{"compound": "Mg2ScCl6", "space_group": "P-1", "method": "r2SCAN+rVV10", "magnetic moment per atom [μ_B/atom]": 0.11}
{"compound": "Fr2(HF2)F2", "space_group": "P4/mmm, #123", "method": "r²SCAN", "magnetic moment per atom [μ_B/atom]": 0.00}
{"compound": "Ti2Fe12P7", "space_group": "P-6, #174", "method": "r²SCAN", "magnetic moment per atom [μ_B/atom]": 0.00}
{"compound": "tetragonal Ca3Mn2O7", "method": "r2SCAN+U", "magnetic moment per atom [μ_B/atom]": 0.00}
{"compound": "MnCu4Au", "space_group": "F-43m, #216", "method": "r²SCAN", "magnetic moment per atom [μ_B/atom]": 0.00}
{"compound": "LaScNpO6", "space_group": "P-31c, #163", "method": "r2SCAN+U", "magnetic moment per atom [μ_B/atom]": 0.11}
{"compound": "BaCa", "space_group": "Pmma", "method": "r²SCAN", "magnetic moment per atom [μ_B/atom]": 0.04}
{"compound": "ZrCoIr", "space_group": "Imma, #74", "method": "r²SCAN", "magnetic moment per atom [μ_B/atom]": 0.59}
{"compound": "Ba4PdSeBr2", "space_group": "P2/m, #10", "method": "r2SCAN+rVV10", "magnetic moment per atom [μ_B/atom]": 0.19}
{"compound": "double perovskite Sr2YIrO6", "space_group": "P21/c, #14", "method": "r²SCAN", "magnetic moment per atom [μ_B/atom]": 0.20}
{"compound": "ZrCo6Al5", "space_group": "Cmmm, #65", "method": "r²SCAN", "magnetic moment per atom [μ_B/atom]": 0.00}
{"compound": "CaNi9Zn2", "space_group": "P4/mbm", "method": "r²SCAN", "magnetic moment per atom [μ_B/atom]": 0.42}
{"compound": "Zn2GaCr3Se8", "space_group": "R-3m, #166", "method": "r²SCAN", "magnetic moment per atom [μ_B/atom]": 0.00}
{"compound": "Ti3Mn2Au", "space_group": "P4/mmm, #123", "method": "r²SCAN", "magnetic moment per atom [μ_B/atom]": 0.00}
{"compound": "Rb2Pu2Br7", "space_group": "Cmmm, #65", "method": "r2SCAN+U", "magnetic moment per atom [μ_B/atom]": 1.00}
{"compound": "Cs5Tc2N6", "space_group": "C2/c, #15", "method": "r2SCAN+rVV10", "magnetic moment per atom [μ_B/atom]": 0.00}